Calculated properties

When a 6-atom Nb cluster on monolayer 1T-PtSe2 (lowest form found, unreacted with the surface) is calculated with r2SCAN+rVV10 (remark: this method missed its lab check; an atom lies within the surface; includes the cost of undoing the adatoms' reaction with the surface; a much lower form may have been missed; a larger cell may hold a lower, longer shape; includes a reaction with the surface; rests on an intact structure that is metastable against reacting with the surface; the flat form isn't level), the Eb = [n E_adatom/slab − E_cluster/slab − (n − 1) E_slab]/n is -1.24 eV.